orthorhombic RbNaMgCdBi₂ (Pmm2) | LDA (remark: doubtful: it includes the strain energy of another functional's geometry) | ΔH_mix relative to RbNaMg₂Bi₂ (P4mm) and RbNaCd₂Bi₂ (P4mm) -9.991 meV per atom